VSnGe (P3112) was studied in PBEsol, where its calculated density equals 8.040 g/cm^3, its average nearest-neighbor distance equals 2.704 Å, its unit-cell parameter a equals 5.008 Å, its c lattice constant equals 6.910 Å and its ⟨d⟩ from the Sn site to its 10 NNs equals 2.829 Å. Cd₃Hg₂Se₃TeS (Cm) was studied in Stillinger-Weber (force field), where its min. optical phonon freq. at Γ (imag. as negative) equals 47.40 cm⁻¹. zinc aluminum carbide (ZnAl₂C) (R-3m) was studied in HISS, where its calculated E_gap equals 0.00 eV. vanadium chromium gallium boride (VCr₂GaB₄) (Pmmm) was studied in LDA, where its density of states N(E) averaged over approximately EF ± 0.2 eV equals 0.480 states/eV per atom. ZrCo₆Ge₄Si₂ (P-6m2) (+3% biaxial strain in the (0001) plane) was studied in PBEsol, where its volume per atom equals 13.0 Å^3/atom. Ga₃AlN₃P (R3m) (-1.5% biaxial strain in the (0001) plane) was studied in MS2, where its calculated smallest valence-to-conduction band gap at the same k-point equals 0.153 eV. Within MACE-MPA-0 (machine-learned potential), LaBiAl2O6 (Imm2) is found to have a volume per atom of 11.4 Å^3/atom. Within MACE-MPA-0 (machine-learned potential), Ge₅Si₄C (Imm2) (-1.5% biaxial strain in the (001) plane) is found to have an E_strained − E_unstrained of 2.671 meV atom⁻¹ and an average of the two in-plane principal stresses (tension taken as positive) of -1.456 GPa. scandium carbide (Sc₄C₃) (I-43d) (+1.5% biaxial strain in the (001) plane) was studied in PBEsol, where its E_strained − E_unstrained equals 4.297 meV atom⁻¹ and its average of the two in-plane principal stresses (tension taken as positive) equals 3.446 GPa. Within r2SCAN+D3(BJ), LiCuCl3 (Cmc21) is found to have a largest atomic spin magnetic moment of 0.567 μ_B. Al4Si2SeS (I-42m) was studied in PBE0 (remark: doubtful: it includes the strain energy of another functional's geometry), where its energy difference ΔE with respect to the I-4 ordered configuration equals 10.97 meV atom⁻¹. Within r2SCAN, InAl₃P₃Sb (Pmm2) is found to have a maximum first-shell bond length around aluminum of 2.612 Å. Within PET-OMat-S (machine-learned potential), MgPd₃ intermetallic (P6₃/mmc) is found to have a modulus of rigidity (Hill average) of 28.44 GPa, a Young's modulus (Voigt–Reuss–Hill average) of 79.40 GPa, an elastic constant C11 of 165.3 GPa, an elastic constant C12 of 127.1 GPa, an elastic constant C13 of 86.98 GPa and an elastic constant C33 of 213.8 GPa. Within HSE06, Ti4VIn3 (I4/mmm) (+2% uniaxial strain along [100]) is found to have a volume per atom of 17.8 Å^3/atom. In experiments on unstrained GeS2 (amorphous, glass), the optical gap is 3.2 eV (approximate). Within r2SCAN0, GeS₂ (P4₂/nmc) (+1% uniaxial strain along [001]) is found to have a calculated E_gap of 3.33 eV. Within r2SCAN, InGa₆As₆Sb (R3m) (at 2 GPa) is found to have a change in cell volume of -2.834 %.